DFT results

formula  symmetry  system  theory  result
CaSnCl4  C2/m  (100)-plane biaxial strain: +2.4%  r²SCAN+rVV10  longest distance from Ca to its first shell of neighbours 2.779 Å; strain normal to the (100) plane -3.017 %
BaCaTi2O6  Pmm2  (100)-plane biaxial strain: -1.2%  HSE06  longest distance from Ca to its first shell of neighbours 2.894 Å
Sr3CaAu6Ag2  F222  P = 2 GPa  r2SCAN  longest distance from Ca to its first shell of neighbours 3.305 Å; change in volume -3.591 %
Ca2CdPSb  Cmc21  +0.5% uniaxial strain along [100]  r2SCAN  longest distance from Ca to its first shell of neighbours 3.622 Å; mean transverse strain -0.158 %
Ca2N2Br  C2/c  -1% biaxial strain in the (010) plane  r2SCAN  longest distance from Ca to its first shell of neighbours 2.688 Å; strain normal to the (010) plane 0.913 %
CaFeOTe  P21/m  (001)-plane biaxial strain: -2%  r2SCAN  longest distance from Ca to its first shell of neighbours 2.285 Å; strain normal to the (001) plane 0.631 %
CaV2O6  C2/m  under uniaxial strain of -1.5% in the [010] direction  r2SCAN  longest distance from Ca to its first shell of neighbours 2.348 Å; mean transverse strain 0.734 %